Simulation summary

According to r2SCAN, a neutral Bi vacancy in Ca4PtBiO in I4mm (35-atom cell) has a mean outward relaxation of the nearest neighbours around the defect of 0.051 Å and a greatest distance moved by any host atom of 0.113 Å. At the r2SCAN level, a neutral Se vacancy defect (Vac_Se) (5-fold site) in rhombohedral Ba3MgLa3Se8 in R-3m, No. 166 (simulation box of 30 atoms) shows a mean outward relaxation of the nearest neighbours around the defect of 0.086 Å and a greatest distance moved by any host atom of 0.205 Å. According to r2SCAN, a neutral vanadium vacancy defect (Va_V) in cubic ZrV4W in F-43m, No. 216 (simulation box of 24 atoms) (remark: doubtful: the result may have an error that comes from the set-up or the analysis) has a mean outward relaxation of the nearest neighbours around the defect of -0.122 Å. At the r2SCAN level, a neutral Pd vacancy defect (Vac_Pd) (site 1 of 4) in monoclinic Pd7Cu3 in C2/m, No. 12 (simulation box of 30 atoms) shows a mean outward relaxation of the nearest neighbours around the defect of -0.047 Å and a greatest distance moved by any host atom of 0.112 Å. At the r2SCAN level, neutral Hg on the Zn site (Hg_Zn) (next to 4 Te) in trigonal ordered Hg0.5Zn0.5Se0.5Te0.5 in P3m1, No. 156 (simulation box of 32 atoms) shows a mean outward relaxation of the nearest neighbours around the defect of 0.139 Å and a greatest distance moved by any host atom of 0.280 Å. According to r2SCAN, a neutral Ta vacancy defect (Vac_Ta) (14-fold site) in tetragonal Ta3Nb4Fe in P4/mmm, No. 123 (simulation box of 32 atoms) has a mean outward relaxation of the nearest neighbours around the defect of -0.036 Å and a greatest distance moved by any host atom of 0.075 Å. At the PBEsol level, neutral La on the Co site (La_Co) (6-fold site) in trigonal La3Co2In4 in P3, No. 143 (simulation box of 27 atoms) shows a mean outward relaxation of the nearest neighbours around the defect of 0.382 Å and a greatest distance moved by any host atom of 0.424 Å. At the r2SCAN level, neutral Ni on the Y site (Ni_Y) in rhombohedral Y2IrNi3 in R-3m, No. 166 (simulation box of 24 atoms) shows a mean outward relaxation of the nearest neighbours around the defect of -0.065 Å and a greatest distance moved by any host atom of 0.313 Å. According to r2SCAN, a neutral Zr vacancy defect (Vac_Zr) (site 1 of 3) in trigonal Zr10Ga6C in P-31m, No. 162 (simulation box of 34 atoms) has a mean outward relaxation of the nearest neighbours around the defect of -0.064 Å and a greatest distance moved by any host atom of 0.236 Å. At the r2SCAN level, a neutral Sn vacancy defect (Vac_Sn) (8-fold site) in monoclinic ordered Cs0.5Rb1.5CdSn in Pm, No. 6 (simulation box of 32 atoms) shows a mean outward relaxation of the nearest neighbours around the defect of -0.162 Å and a greatest distance moved by any host atom of 0.247 Å. According to r2SCAN, neutral Ga on the Tl site (Ga_Tl) in trigonal LiTl2GaF6 in P-3m1, No. 164 (simulation box of 30 atoms) has a mean outward relaxation of the nearest neighbours around the defect of -0.006 Å and a greatest distance moved by any host atom of 0.379 Å. According to r2SCAN, neutral Ti on the Ta site (Ti_Ta) in tetragonal Ti5TaSb2 in P-4m2, No. 115 (simulation box of 32 atoms) has a mean outward relaxation of the nearest neighbours around the defect of 0.008 Å and a greatest distance moved by any host atom of 0.032 Å. At the r2SCAN level, a neutral Se vacancy defect (Vac_Se) (site 3 of 4) in orthorhombic ordered Cd0.2Hg0.8S0.2Se0.8 in Imm2, No. 44 (simulation box of 30 atoms) shows a mean outward relaxation of the nearest neighbours around the defect of -0.289 Å and a greatest distance moved by any host atom of 1.073 Å. At the r2SCAN level, neutral Sc on the Ru site (Sc_Ru) in tetragonal Sc5RuPd4 in P4/mmm, No. 123 (simulation box of 40 atoms) shows a mean outward relaxation of the nearest neighbours around the defect of 0.133 Å and a greatest distance moved by any host atom of 0.134 Å. At the r2SCAN level, a neutral P vacancy defect (Vac_P) (site 2 of 4) in monoclinic In6P4AsSb in C2, No. 5 (simulation box of 36 atoms) shows a mean outward relaxation of the nearest neighbours around the defect of -0.216 Å and a greatest distance moved by any host atom of 0.458 Å. According to r2SCAN+rVV10, a neutral Te vacancy defect (Vac_Te) (next to 3 Mo) in monoclinic ordered W0.25Mo0.75S1.5Te0.5 in Pm, No. 6 (simulation box of 24 atoms) has a mean outward relaxation of the nearest neighbours around the defect of -0.071 Å and a greatest distance moved by any host atom of 0.079 Å.